DFT-r2SCAN gives monoclinic BaCsO4P (space group P2_1/m) an energy above the convex hull of 27 meV/atom, a cohesive energy E_c of 5.32 eV per atom and a ρ_calc of 4.25 g/cc. DFT-r2SCAN predicts that tetragonal Al4Mo2Yb (space group I4/mmm) has an average QTAIM charge of Yb of 1.32 e, an average QTAIM charge of Mo of -0.88 e and an average QTAIM charge of Al of 0.11 e. DFT-r2SCAN predicts that tetragonal RhYZr2 (space group P4mm) has a J_s of 0.099 T and a P(E_F) of 14 %. DFT-r2SCAN gives hexagonal Al3Hf5Zr (space group P6_3/mcm) a ratio of absorption cross-section to particle volume for a small sphere suspended in water at wavelengths of 400 to 700 nm of 12 μm²/μm³ and a ratio of absorption cross-section to particle volume for a small sphere suspended in water at wavelengths of 700 to 1350 nm of 5.0 μm²/μm³. DFT-r2SCAN predicts that cubic Ge6Os7Tm4 (space group Im-3m) has an electronic density of states at the Fermi level N(E_F) of 0.87 per eV per atom. DFT-r2SCAN gives Ba2Al2Ge3 (space group C2/m) a shear modulus of elasticity of 27.7 GPa, an E of 69.1 GPa, a Poisson's coefficient ν of 0.25, a ρ_calc of 4.69 g/cc, an inverse volume compressibility of 45.4 GPa and a universal elastic anisotropy index of 0.43. r2SCAN+rVV10 predicts that triclinic F10NbSb (space group P-1) has a shear modulus of elasticity of 9.2 GPa, an E of 23.0 GPa, a Poisson's coefficient ν of 0.25, a ρ_calc of 3.95 g/cc, an inverse volume compressibility of 15.0 GPa and a universal elastic anisotropy index of 0.63. DFT-r2SCAN predicts that hexagonal AlNiPdZr (space group P6_3mc) has an average QTAIM charge of Zr of 1.71 e, an average QTAIM charge of Ni of -1.41 e, an average QTAIM charge of Pd of -1.85 e and an average QTAIM charge of Al of 1.55 e.